HSE06 run on tetragonal HfMo4Ta5 in P4/mmm, (110) surface plane, film thickness 6.8 Å (remark: doubtful: it includes the strain energy of another functional's geometry) finished: surface energy = 2.75 J/m²
HSE06 run on rhombohedral nickel(III) fluoride in R-3, (11-20) surface plane, film thickness 4.8 Å (remark: doubtful: it includes the strain energy of another functional's geometry) finished: surface energy = 0.30 J/m²
r2SCAN+rVV10 run on Ti3B4 in Immm, (010) surface, 8.1 Å film (remark: doubtful: it includes the strain energy of another functional's geometry) finished: surface energy = 4.08 J/m²
PBEsol run on orthorhombic SbScTi2 in Cmcm, (110) surface plane, film thickness 7.8 Å finished: surface energy = 1.96 J/m²
SevenNet-0 (machine-learned potential) run on orthorhombic In2O5V in Cmcm, (001) surface plane, film thickness 15.4 Å finished: surface energy = 0.73 J/m²
MACE-MPA-0 (machine-learned potential) run on Z phase (CrNTa), (110) surface plane, film thickness 8.5 Å finished: surface energy = 1.90 J/m²
PBEsol run on trigonal PdRh in P3m1, (11-20) surface plane, film thickness 9.5 Å finished: surface energy = 2.34 J/m²
LDA run on PbTe2 in Pa-3, (001) surface, 11.4 Å film (remark: doubtful: it includes the strain energy of another functional's geometry) finished: surface energy = 0.24 J/m²